First-principles data

When a vacancy on the Si sublattice in zinc-blende Si0.5Ge0.5 (an ordered alloy, charge +1, spin 1/2, about C3v symmetry, nucleus: Si with 4 Ge at 2.40 to 2.41 Å, 6.11 Å from the atom with the most spin, mean of 3 alike) is calculated with hybrid DFT (HSE06) (remark: sensitive to the k-mesh; the isotropic part lacks core polarization), the principal ²⁹Si hyperfine value (smallest in size) is -8.03 MHz, the principal ²⁹Si hyperfine value (middle in size) is -8.48 MHz and the principal ²⁹Si hyperfine value (largest in size) is -15.0 MHz. When Rh incorporated on the Mg sublattice in MgO (1×10²⁰ cm⁻³ of defects in the +1 charge state, neglecting phonon-carrier scattering) is calculated with HSE06 (partly with r2SCAN force constants) + T-matrix and Boltzmann transport (remark: the same calculation in r2SCAN missed its lab check on dopants that give free carriers; the defect's scattering is probably a little low), the lattice thermal conductivity at 200 K is 62.9 W/(m K), the lattice thermal conductivity at 400 K is 32.7 W/(m K) and the lattice thermal conductivity at 600 K is 21.5 W/(m K). We ran B2GP-PLYP-D3(BJ)//ωB97X-D3(BJ) on the gas-phase dissociation LaCl3(NH3) → LaCl3 + NH3 (remark: not checked against measurements) and found that its bond dissociation energy at 0 K is 1.29 eV. We ran ωB97M-V//r2SCAN+rVV10 on the reaction O-H* + APTES → O-Si(OEt)2(C3H8N)* + EtOH (APTES = (3-aminopropyl)triethoxysilane) on amorphous HfO2 with 6.7 OH per nm² (1.19 nm² cell) (remark: r2SCAN+rVV10 missed its lab check on barriers; one patch of a glass that a learned potential made) and found that its activation barrier (from the adsorbed state) is 1.11 eV and its transition-state energy (relative to the separated reactants) is -1.08 eV. When the reaction Rh(EtCp)(CO)* → Rh(EtCp)* + CO* on Rh(111) is calculated with optB88-vdW//rev-vdW-DF2 (remark: this method puts whole depositions too far uphill), the reaction energy (each species adsorbed separately) is -0.01 eV. When an O atom (bonded to 2 In and 2 Zn at 1.94 to 2.22 Å) in amorphous 2:1:2 indium-gallium-zinc oxide (non-defective cell, melt-quench realization 2) is calculated with HSE06 on r2SCAN geometries (remark: such values missed their lab check; a learned potential made the glass), the quadrupole coupling C_Q of ¹⁷O is -3.80 MHz. When the etch step (*O)3SiF + MeOH(g) → (*O)2SiF(OCH3) + *OH (MeOH breaking the Si-O back bond) on a-SiO2 (4.1 OH/nm²) (at the silicon atom that originally has one 1.58 Å Si-F bond and 1.60, 1.61 and 1.63 Å Si-O bonds, losing the 1.63 Å bond, 1.45 nm² per cell) is calculated with HSE06-D3(BJ)//r2SCAN+rVV10 with a CCSD(T) cluster correction (remark: r2SCAN+rVV10 missed its lab check on barriers; one patch of a glass that a learned potential made; one site of one small amorphous model; the reference surface relaxed to a lower form; the surface is metastable, as it has a lower form), the activation barrier (from the adsorbed state) is 1.59 eV, the transition-state energy (relative to the separated reactants) is 0.97 eV and the reverse barrier is 2.09 eV. When ZrO2:La,V (6.25 and 6.25 cat%, respectively) in the monoclinic P21/c phase (fully relaxed Zr28La2V2O64 supercell, one special quasi-random structure) is calculated with r2SCAN+rVV10 (remark: not checked against measurements), the Hill bulk modulus is 188 GPa and the Hill shear modulus is 71 GPa. We ran ωB97X-D3(BJ) on gaseous Si(CH3)2(N(CH3)2)(OSi(NH2)3) and found that its dipole moment is 1.14 D. When an O vacancy with added Cl near the interface of orthorhombic Hf0.5Zr0.5O2(100) on amorphous SiO2 (d = 0.7 Å from interface 1, in the o-Hf0.5Zr0.5O2 region) is calculated with hybrid DFT (HSE06) (remark: one site in one model; not checked against measurements), the passivation reaction energy (negative if exothermic) exchanging atoms with Cl2 molecules (Fermi level at mid-gap of orthorhombic Hf0.5Zr0.5O2) is -0.19 eV and the passivation reaction energy (negative if exothermic) from HCl, releasing 1/2 H2 (Fermi level at mid-gap of orthorhombic Hf0.5Zr0.5O2) is 0.79 eV. When a surface O atom (bonded to 5 Al; 2.2 Å below the adsorbate-free surface's top heavy atom) beside reacted ZnMe2 (split into CH3Zn (on O) and CH3 (on Al)) on bare α-Al2O3(0001) (coverage 0.73 per nm²) is calculated with r2SCAN ΔSCF on r2SCAN+rVV10 geometries (remark: its lab check passed, but had no case like this; other products may be lower), the core-level O 1s binding energy (from the vacuum level of the adsorbate-free surface, calibrated to one measured line) is 535.66 eV, the core-level O 1s binding-energy shift (relative to the substrate's own line) is 0.33 eV, the initial-state part of the O 1s shift (relative to the substrate's own line) is 0.38 eV and the final-state (screening) part of the O 1s shift (relative to the substrate's own line) is -0.05 eV. When an In atom (bonded to 7 O at 2.05 to 2.42 Å) in amorphous In-Ga oxide (In:Ga = 1:1) (defect-free, quenched sample 1) is calculated with HSE06 on r2SCAN geometries (remark: such values missed their lab check, which had only other elements; a learned potential made the glass), the quadrupole coupling C_Q of ¹¹⁵In is -335 MHz. When an O atom (bonded to 1 In, 1 Ga and 2 Zn; 2.79 Å from the defect) at an O vacancy holding two H (charge 0; as two H on metals; the missing O was bonded to 1 In, 1 Ga and 2 Zn; nearest metals Ga at 1.9 Å, Zn at 2.1 Å, Zn at 2.1 Å, In at 2.4 Å and Zn at 3.3 Å) in amorphous 2:1:3 indium-gallium-zinc oxide is calculated with DFT (r2SCAN) (remark: not checked against measurements; a learned potential made the glass; with the core hole its sign may differ), the initial-state O 1s binding-energy shift (relative to its element's mean in the defect-free film) is 0.64 eV and the initial-state O 1s binding-energy shift (relative to the same atom without the defect) is 0.16 eV. We ran DFT (PBEsol) on Sn_3 cluster on bare TaN(100) with a distorted cubic structure of the substrate (lowest-energy structure found, unreacted with the surface) (remark: the same calculation in r2SCAN+rVV10 missed its lab check; a soft, vacancy-free slab, unlike the real crystal) and found that its binding energy per atom against isolated adatoms (positive if bound) is 0.03 eV and its energy to detach one atom as an isolated adatom is -0.01 eV. When tetrakis(dimethylamido)hafnium adsorbed on a-InGaZnO4 (6.9 OH/nm²) (slab cell with a surface area of 1.16 nm²) is calculated with transition-state theory on HSE06-D3(BJ)//r2SCAN+rVV10 (remark: not checked against measurements; a lower, reacted state exists; one patch of a glass that a learned potential made; the slab has a lower form), the Arrhenius activation energy of molecular desorption (250 °C) is 2.63 eV, the log10 of the rate constant of molecular desorption in s⁻¹ (150 °C) is -8.4, the log10 of the rate constant of molecular desorption in s⁻¹ (250 °C) is -2.4, the log10 of the rate constant of molecular desorption in s⁻¹ (350 °C) is 1.7 and the log10 of the rate constant of molecular desorption in s⁻¹ (450 °C) is 4.6. When the reaction N-H* + Mo(NtBu)2(NMe2)2 → N-Mo(NtBu)2(NMe2)* + HNMe2 (Mo(NtBu)2(NMe2)2 = bis(tert-butylimido)bis(dimethylamido)molybdenum) on non-crystalline Si3N4 with 4.3 surface NH2 and 4.3 surface NH per square nanometer (slab cell with a surface area of 2.33 nm²) is calculated with ωB97M-V//r2SCAN+rVV10 (remark: not checked against measurements; its edge-sharing tetrahedra may be unusually reactive; one patch of a glass that a learned potential made; the slab has a lower form), the reaction energy (from the separated reactants to the separated products) is -0.89 eV. We ran r2SCAN+rVV10 on the reaction AlI* + 2 F* → Al vacancy + AlF2I(g) at a top Al atom (originally bonded to 4 F and 2 O) on AlOF (amorphous) (on a reconstructed surface, cell area 1.39 nm²) (remark: not checked against measurements; one site of one small amorphous model) and found that its desorption energy of the etch product is 5.59 eV. We ran rev-vdW-DF2//r2SCAN+rVV10 on the etch step (*Ge)(*Si)(*SiH)SiH + H2O2(g) → (*Si)(*SiH)SiH(OH) + *Ge(OH) (H2O2 breaking the Si-Ge back bond; Ge in place of one of the site's Si neighbours) on Si(100)-(2×1), with one H on each dimer atom (1.18 nm² cell) (remark: not checked against measurements) and found that its adsorption energy before reaction (negative if bound) is -0.27 eV and its reaction energy (from the separated reactants to the product) is -3.40 eV. We ran r2SCAN+rVV10 on a top Hf atom (originally bonded to 6 F) carrying 2 Br (the surface has 2 F fewer) on HfF4(100) facet (A = 1.52 nm² per surface cell) (remark: a state may be metastable) and found that its Bader charge of the Hf atom is 2.69 e, its total Bader charge of the ligands is -1.12 e, its outward displacement of the Hf atom is 0.08 Å, its length of the Hf atom's shortest bond to the surface is 2.10 Å and its number of the Hf atom's remaining bonds to the surface is 5. We ran r2SCAN+rVV10 on Al/Nb co-substituted Pca2₁ HfO2 (Al on 6.25% of cation sites, Nb on 6.25% of cation sites) ((001) film, biaxial strain ε = 0%, one quasi-random cation arrangement in a Hf28Al2Nb2O64 cell) (remark: not checked against measurements) and found that its lattice constant a is 5.235 Å, its lattice constant b is 4.979 Å and its lattice constant c is 5.022 Å. We ran rev-vdW-DF2 on SiF2 adsorbed on O-precovered Mo(110) with 10.7 O atoms per nm² (lateral cell area: 1.12 nm²) (remark: the layer rearranges into a higher form than its reference, and a lower one may exist; the layer has a lower arrangement that the search missed) and found that its shortest bond from adsorbate F to surface Mo is 2.42 Å, its shortest bond from adsorbate Si to surface Mo is 2.48 Å and its longest F-Si bond length within the adsorbate is 1.67 Å. We ran PBE0-D3(BJ)/SMD//B3LYP-D4 on aqueous-phase Ge–H bond cleavage by H2O in a GeH2(GeH3)–H cluster representing germanium (model with 3 extra explicit waters, reacting directly in pure water without forming an adduct) (remark: this method missed its lab check) and found that its Gibbs energy of the reactant complex relative to the separated reactants (25 °C) is 20.4 kJ/mol, its Gibbs energy of the transition state relative to the separated reactants (Ge-O forms, Ge-H breaks and 4 H transfers, 25 °C) is 177.7 kJ/mol and its Gibbs energy of the product complex relative to the separated reactants (25 °C) is 24.7 kJ/mol. We ran PBE0-D3(BJ)//ωB97X-D3(BJ) on the gas-phase dissociative ionization e⁻ + InFI2 → InFI⁺ + I + 2 e⁻ (remark: not checked against measurements) and found that its thermochemical threshold energy at 0 K is 10.60 eV. We ran scalar-relativistic Hartree-Fock on an isolated pair of neutral I and Pt atoms (lowest electronic state found, head-on collision, by centre-of-mass energy) (remark: not checked against measurements; lacks spin-orbit coupling, which matters here) and found that its distance of closest approach (at 1 eV) is 2.064 Å, its distance of closest approach (at 3 eV) is 1.967 Å, its distance of closest approach (at 10 eV) is 1.772 Å, its distance of closest approach (at 30 eV) is 1.548 Å and its distance of closest approach (at 100 eV) is 1.280 Å.